{"formula": "BaCaOSe", "sg": "P4/mmm", "case": "at 1.5 GPa", "xc": "PBE", "remark": "doubtful", "hole mass (harmonic mean over directions) [m_e]": 1.080}
{"formula": "tetragonal BaTiO3", "sg": "P4mm", "case": "uniaxial [110] strain of -2.4%", "xc": "rigid-ion Morse (force field)", "remark": "doubtful", "energy relative to the unstrained cell [meV/atom]": 5.678, "uniaxial stress, positive in tension [GPa]": -6.023}